Formula & Space group & Case & Method & Result \\
\hline
monoclinic calcium pyrotantalate (Ca$_2$Ta$_2$O$_7$) & #12 & Hf replacing Ta, sublattice concentration 1/6 & DFT-PBEsol & substitution energy 1.84 eV \\
orthorhombic BaPt$_2$CuAu$_2$ & #66 & - & r2SCAN+SOC & formation energy -0.42 eV per atom \\